Simulation summary

DFT (r2SCAN) gives AgLiF₄ in Pbcm, #57 an energy to give off F2 of 2.03 eV per molecule and a mass that the first step gives off as F2 of 10 %.
DFT (r2SCAN) gives MnKF₆ in R-3, #148 (remark: the crystal is unstable) an energy to give off F2 of -0.08 eV per molecule.